Simulation summary

Crystal & Space group & Case & Theory & Remark & Half the trace of the surface stress tensor (tensile positive) [N/m] \\
\hline
Heusler MnRh2Sn(110) slab & - & MnRh2Sn termination above MnRh2Sn & DFT (r2SCAN) & - & 3.1 \\
CuRu2O6 (copper ruthenium oxide) & P42/mnm & (100) slab, 3 O termination above CuRu2 & DFT (r2SCAN) & - & 1.0 \\
intermetallic Ca2Zn6Ga(0001) slab & P-3m1 & half a layer of Ga termination above Ca & DFT (r2SCAN) & - & -0.5 \\
Mn2Ge (manganese germanide) & P-62m & (10-10) slab, Mn termination above Ge, Mn and Mn2Ge & DFT (r2SCAN) & - & 0.0 \\
PSe(001) slab & P21/c & P termination above Se & r2SCAN+rVV10 & - & 0.0 \\
CaFe2O4-type BaDy2S4(100) slab & - & Ba termination above S & r2SCAN+rVV10 & 4f levels left out & -0.1 \\
Hf2Nb2C3 (hafnium niobium carbide) & C2/m & (001) slab, Nb termination above C & DFT (r2SCAN) & - & 1.5 \\
LaNi2B2C & I4/mmm & (101) surface, ending in half a plane of La over Ni & DFT (r2SCAN) & - & 0.9 \\